Q: What does r²SCAN ΔSCF on r²SCAN+rVV10 geometries give for a surface Pt atom (bonded to 9 Pt, and to N of the adsorbate; 0.2 Å above the adsorbate-free surface's top heavy atom) beside intact adsorbed SiMe3(NMe2) on clean Pt(111) surface (at a coverage of 0.94/nm²) (remark: its lab check passed, but had no case like this)?
A: The EB(Pt 4f7/2) (EF = 0, calibrated to one experimental line) is 71.10 eV, the Pt 4f7/2 core-level shift with respect to the substrate line is 0.04 eV, the Pt 4f7/2 BE shift from the substrate line (initial-state part only) is 0.02 eV and the relaxation contribution to the Pt 4f7/2 chemical shift with respect to the substrate peak is 0.02 eV.